We ran DFT-r2SCAN on interstitial N in RhSi (Pnma) (remark: not checked against measurements) and found that its formation energy above that of the most favorable N site, at the Rh-rich extreme where the formation energy of a native defect falls to zero is 0.61 eV, its formation energy above that of the most favorable N site, at the Si-rich extreme where the formation energy of a native defect falls to zero is 1.57 eV and its relative formation energy of N (most stable site = 0) at chemical potentials midway between the two limits is 0.02 eV.